1. SnGe3Si (space group Cm), neutral Ge vacancy (next to 3 Si and 1 Sn), 30-atom cell: vdW-DF3-opt2 electronic density of states near the Fermi level (within about 0.4 eV) 0.235 states/eV per atom